According to HSE06, a pair made of a gallium-on-arsenic antisite defect and sulfur at the arsenic position in zinc blende GaAs (F-43m, #216) (charge +1, spin 1, about Cs symmetry, nucleus: As with 4 Ga at 2.45 to 2.47 Å, 4.01 Å from the atom with the most spin, mean of 2 alike) (remark: the ground state is unsure) has a quadrupole coupling eQVzz/h of ⁷⁵As of 18.9 MHz, a field-gradient asymmetry η of 0.75, a net spin on the atom (in its Voronoi cell) of 0.063 electrons, a net s spin on the atom (in its PAW sphere) of 0.002 electrons, a net p spin on the atom (in its PAW sphere) of 0.035 electrons and a net d spin on the atom (in its PAW sphere) of 0.001 electrons.